Computed values

According to DFT (r2SCAN), Ho2O2S (space group P-3m1) has an effective mass of conduction electrons within the a–b plane of 0.61 mₑ and a c-axis electron effective mass of 0.82 mₑ.
At the r²SCAN+rVV10 level, RbK2As (space group Fm-3m) shows a volume per atom of 32.8 Å^3/atom.
At the DFT (r2SCAN) level, La3ZnSn3 (space group C2/m) shows a shear modulus of 32.2 GPa, a Young's modulus E of 81.5 GPa, a Poisson's ratio (μ) of 0.27, a density ρ of 6.78 g/cm^3, a modulus of hydrostatic compression of 58.4 GPa and an A^U of 0.67.
At the DFT (r2SCAN) level, Hf4CuGe (space group I422) shows a Drude plasma frequency of 3.22 eV, a root-mean-square Fermi velocity of 2.63 ×10⁵ m/s, an interconnect figure of merit ρλ of 14.1 ×10⁻¹⁶ Ω m², a minimum plasma energy ħω_p of 2.68 eV, a largest intraband plasma frequency of 4.09 eV and a ρλ along the most favorable axis of 10.0 ×10⁻¹⁶ Ω m².
At the DFT (r2SCAN) level, BaSr2In2O6 (space group I4/mmm) shows an avg. Bader vol. (Ba) of 23.1 Å3, an avg. Bader vol. (Sr) of 18.1 Å3, an avg. Bader vol. (In) of 13.2 Å3 and an avg. Bader vol. (O) of 15.9 Å3.
According to DFT (r2SCAN), Ni9Ge4B2 (space group I-42m) has an enthalpy of formation of -0.28 eV per atom.
At the DFT (r2SCAN) level, the 119Sn Mössbauer spectrum of Yb2Sn2O7 (space group Fd-3m) shows a Sn Mössbauer shift δ (w.r.t. CaSnO3 or SnO2) of 0.12 mm/s, a nuclear quadrupole splitting of Sn of -0.89 mm/s, a V_zz(Sn) of 10.8 ×10²¹ V/m² and a η of the EFG at Sn of 0.00.
At the DFT (r2SCAN) level, Hf2CuN (space group Cmcm) shows a bulk elastic modulus of 181 GPa.
According to DFT (r2SCAN), SrMg3SiN4 (space group I41/a) has an energy above hull (E_hull) of 0.0 meV per atom, an E_coh of 4.60 eV per atom and a density ρ of 3.62 g/cm^3.
According to r²SCAN+rVV10, Y4SnSb2Se (space group P2/m) has an interband part of Im ε(ω) at a photon energy of 3 eV of 9.5 and an interband part of Im ε(ω) at a photon energy of 5 eV of 8.8.
At the r²SCAN+rVV10 shifted to the HSE06 gap level, Ba2InSbS5 (space group Cmc21) shows a n (E ∥ a, λ = 589 nm) of 2.99, a refractive index for 589 nm light polarised parallel to the b-axis of 2.69 and a refractive index at 589 nm for light polarized along c of 2.86.
According to DFT (r2SCAN), Na2SnSiO4(CO3) (space group P21/m) has a number of electrons in occupied 2p states per C atom of 1.4, a VBM-referenced center of mass of the occupied C 2p partial DOS of -5.53 eV, a number of electrons in occupied 2p states per O atom of 5.0 and a VBM-referenced center of mass of the occupied O 2p partial DOS of -2.54 eV.